DFT results

DFT (PBEsol) predicts that the (11-20) facet of Ga2IrBa [R-3m, rhombohedral] (4.3 Å thick film) has a density of states within about 0.2 eV of the Fermi level of 0.613 states/eV per atom.
r2SCAN meta-GGA predicts that a neutral boron vacancy in Al3BN2P2 [P-4m2, tetragonal] (cell size N_atoms = 64) has a mean outward shift of the defect site's first shell of neighbours of -0.110 Å and a largest shift of a host atom of 0.113 Å.
r2SCAN meta-GGA predicts that the (11-20) facet of Zr4GeC2S [P-6m2, hexagonal] (6.7 Å thick film) has a mean distance to the nearest neighbour of 2.288 Å, a distance between the film's outermost nuclei of 5.564 Å and a shortest distance between two atoms of 2.160 Å.
DFT (PBEsol) gives N substituting for S (next to 1 Cu and 3 Ti) in Cu2Ti3CrS8 [R-3m] (1 in 16) (remark: not the ground state; doubtful) a spin polarisation near the Fermi level of -14.25 % and a net spin moment of the cell of 5.161 μB.
r2SCAN meta-GGA predicts that the (001) facet of AgAu2 [I4/mmm, tetragonal] (18.4 Å thick film) has a mean distance to the nearest neighbour of 2.895 Å, a distance between the film's outermost nuclei of 16.48 Å and a shortest distance between two atoms of 2.884 Å.
DFT (PBEsol) predicts that Ti5RhCo4 [P4/mmm] has an elastic constant C33 of 237.9 GPa, an elastic constant C44 of 61.83 GPa, a largest spin moment on one atom of 0.720 μB, a Poisson's ratio (Hill average) of 0.369, a longitudinal speed of sound in a polycrystal of 5.888 km/s and a transverse speed of sound in a polycrystal of 2.678 km/s.
HSE06 hybrid DFT gives CuPdSrGe2 [I-4m2, tetragonal] a calculated band gap of 0.00 eV.
vdW-DF3-opt1 gives gold incorporated on the hafnium sublattice in WHfSi [Pnma, orthorhombic] (1-in-8 replacement) a density of states within about 0.4 eV of the Fermi level of 0.371 states/eV per atom.